DFT results

CrMnP$_{2}$ (space group P$\bar{3}$m1, No. 164) / PBE / volume 12.4 Å³ per atom
Cu$_{3}$LiNi$_{3}$Sn (space group Amm2, No. 38), -1.6% biaxial strain in the (100) plane / SevenNet-0 (machine-learned potential) / volume 12.3 Å³ per atom
Heusler GeNi$_{2}$Zn, at 6 GPa / PBEsol / volume 11.4 Å³ per atom
In$_{2}$N$_{4}$ScY (space group C2, No. 5) / PET-OMat-S (machine-learned potential) / volume 13.1 Å³ per atom